DFT results

## m-HfO2, pair made of an oxygen vacancy and sulfur on the oxygen site (V_{O}–S_{O}), at O sites with 3 Hf neighbors (average 2.08 Å) and 3 Hf neighbors (average 2.08 Å), spin moment 1 μB in the -1 charge state and 0 μB in the -2 charge state
DD-r²SCAN results
remark: it has rearranged away from the named sites; one charge is never the lowest (negative U); the host also self-traps holes; such values missed their lab check
vertical emission energy if radiative (hole capture at charge -2): 5.13 eV

## GaN, pair made of cadmium on the gallium site and calcium on the gallium site (Cd_{Ga}–Ca_{Ga}), net magnetization 1 μB (q = -1), 0 μB (q = -2), metastable geometry for q = -2
HISS results
remark: the pair isn't bound at some charges; such values missed their lab check
vertical emission energy if radiative (electron capture at charge -1): 1.66 eV
vertical photoionization energy (electron release from charge -2): 2.96 eV
vertical emission energy if radiative (hole capture at charge -2): 1.10 eV
vertical photoionization energy (hole release from charge -1): 2.40 eV

## monoclinic O2Zr, arsenic on the oxygen site (As_{O}), at the O site with 3 Zr neighbors (average distance 2.09 Å), spin moment 1 μB in the 0 charge state and 0 μB in the -1 charge state
DD-r²SCAN results
remark: it has rearranged away from the named sites; one charge is never the lowest (negative U); such values missed their lab check
vertical emission energy if radiative (electron capture at charge 0): 1.32 eV
vertical photoionization energy (electron release from charge -1): 3.14 eV

## HfO4Zr [Pc], pair made of interstitial hydrogen and carbon on the oxygen site (H_{i}–C_{O}), O site, 1 Hf + 2 Zr neighbours at a mean 2.11 Å, net moment 0 μB at charge +3 and 1 μB at charge +2, metastable form at charge +2
hybrid DFT (HSE06) results
remark: it has rearranged away from the named sites; one charge is never the lowest (negative U); such energies were too low in their lab check
vertical emission energy if radiative (electron capture at charge +3): 0.22 eV
vertical photoionization energy (electron release from charge +2): 5.15 eV

## OZn, pair made of interstitial hydrogen and silicon on the zinc site (H_{i}–Si_{Zn}), N↑ − N↓ equivalent to 1 μB at q = +2 and 0 μB at q = +1
DFT (r2SCAN) results
remark: one charge is never the lowest (negative U); the pair isn't bound at some charges; such energies were too low in their lab check
vertical emission energy if radiative (electron capture at charge +2): 0.10 eV
vertical photoionization energy (hole release from charge +2): 1.16 eV

## 4H-CSi [P63mc], pair made of interstitial fluorine and a silicon vacancy (F_{i}–V_{Si}), h configuration on the Si sublattice, M(q = 0) = 1 μ_B, M(q = -1) = 2 μ_B
hybrid DFT (HSE06) results
remark: the spin is unsure; may be a broken-symmetry spin state; such energies were too low in their lab check
vertical emission energy if radiative (electron capture at charge 0): 1.01 eV
vertical photoionization energy (electron release from charge -1): 1.61 eV
vertical emission energy if radiative (hole capture at charge -1): 1.53 eV
vertical photoionization energy (hole release from charge 0): 2.13 eV

## beta-Ga2O3 [C2/m], Zr on Ga's site next to a vacancy of Ga, on the Ga site with 4 O neighbours at a mean 1.84 Å and the Ga site with 6 O neighbours at a mean 2.00 Å, net spin 1 μB at charge -1 and 0 μB at charge -2, in a metastable form at charge -1 and -2
hybrid DFT (HSE06) results
remark: one charge is never the lowest (negative U); such energies were too low in their lab check
vertical emission energy if radiative (electron capture at charge -1): 0.81 eV
vertical photoionization energy (electron release from charge -2): 3.34 eV

## sapphire (Al2O3), manganese on the aluminum site (Mn_{Al}), N↑ − N↓ equivalent to 4 μB at q = 0 and 5 μB at q = -1
DFT (r2SCAN) results
remark: such energies were too low in their lab check
vertical emission energy if radiative (electron capture at charge 0): 2.15 eV
vertical photoionization energy (electron release from charge -1): 5.21 eV
vertical emission energy if radiative (hole capture at charge -1): 1.94 eV
vertical photoionization energy (hole release from charge 0): 5.00 eV

## InGaZnO4 [P2/m], Si on Ga's site next to a vacancy of In, with its cations ordered, on the In site with 6 O neighbours at a mean 2.19 Å, net spin 2 μB at charge +2 and 1 μB at charge +1
hybrid DFT (HSE06) results
remark: the same atoms are lower as another defect; such energies were too low in their lab check
vertical emission energy if radiative (electron capture at charge +2): 1.27 eV
vertical photoionization energy (hole release from charge +2): 1.75 eV

## AsGa, pair made of a gallium vacancy and beryllium on the gallium site (V_{Ga}–Be_{Ga}), net magnetization 0 μB (q = 0), 1 μB (q = -1), metastable geometry for q = -1
hybrid DFT (HSE06) results
remark: the same atoms are lower as another defect; the spin is unsure; may be a broken-symmetry spin state; such energies were too low in their lab check
vertical emission energy if radiative (electron capture at charge 0): 0.76 eV
vertical photoionization energy (hole release from charge 0): 0.59 eV

## AlN, pair made of a nitrogen vacancy and germanium on the aluminum site (V_{N}–Ge_{Al}), N↑ − N↓ equivalent to 0 μB at q = +2 and 1 μB at q = +1
DD-r²SCAN results
remark: such values missed their lab check
vertical emission energy if radiative (electron capture at charge +2): 2.04 eV
vertical photoionization energy (electron release from charge +1): 4.13 eV
vertical emission energy if radiative (hole capture at charge +1): 2.52 eV
vertical photoionization energy (hole release from charge +2): 4.61 eV

## rutile GeO2 [P42/mnm], Fe on Ge's site, net spin 3 μB at charge +1 and 2 μB at charge 0
HISS results
remark: such values missed their lab check
vertical emission energy if radiative (electron capture at charge +1): 4.00 eV
vertical photoionization energy (hole release from charge +1): 1.04 eV

## sinoite (N2OSi2), titanium on the silicon site (Ti_{Si}), net magnetization 2 μB (q = -2), 1 μB (q = -3), metastable geometry for q = -2
DD-r²SCAN results
remark: one charge is never the lowest (negative U); such values missed their lab check
vertical emission energy if radiative (electron capture at charge -2): 1.83 eV
vertical photoionization energy (electron release from charge -3): 4.38 eV
vertical emission energy if radiative (hole capture at charge -3): 3.66 eV
vertical photoionization energy (hole release from charge -2): 6.21 eV

## β-N4Si3, pair made of a silicon-on-nitrogen antisite defect and aluminum on the silicon site (Si_{N}–Al_{Si}), at the N site with 3 Si neighbors (average distance 1.74 Å), spin moment 1 μB in the -1 charge state and 0 μB in the -2 charge state
hybrid DFT (HSE06) results
remark: one charge is never the lowest (negative U); the pair isn't bound at some charges; such energies were too low in their lab check
vertical emission energy if radiative (electron capture at charge -1): 1.31 eV
vertical photoionization energy (electron release from charge -2): 3.32 eV
vertical emission energy if radiative (hole capture at charge -2): 2.45 eV
vertical photoionization energy (hole release from charge -1): 4.46 eV

## cubic BN, cobalt on the boron site (Co_{B}), N↑ − N↓ equivalent to 1 μB at q = +1 and 2 μB at q = 0
DD-r²SCAN results
remark: such values missed their lab check
vertical emission energy if radiative (electron capture at charge +1): 4.88 eV
vertical photoionization energy (electron release from charge 0): 5.93 eV
vertical emission energy if radiative (hole capture at charge 0): 0.75 eV
vertical photoionization energy (hole release from charge +1): 1.80 eV

## diamond cubic Si [Fd-3m], As on Si's site next to Zn on Si's site, net spin 1 μB at charge 0 and 0 μB at charge -1
HISS results
remark: such values missed their lab check
vertical emission energy if radiative (electron capture at charge 0): 0.75 eV
vertical photoionization energy (electron release from charge -1): 1.12 eV
vertical emission energy if radiative (hole capture at charge -1): 0.30 eV
vertical photoionization energy (hole release from charge 0): 0.67 eV